DFT results

| formula | space group | case | functional | calculated band gap [eV] |
|---|---|---|---|---|
| In4SeS | #38 | - | DFT (r2SCAN) | 0.0 |
| LiNaBi2Te4 | #10 | - | hybrid DFT (HSE06) | 1.6 |
| Pt3PdSe8 | #166 | sheared by +5.4% between the [11-20] and [0001] axes | HSE06+D3(BJ) | 0.0 |
| C12H14Cl2N2O8 | #2 | - | DD-r2SCANH | 6.8 |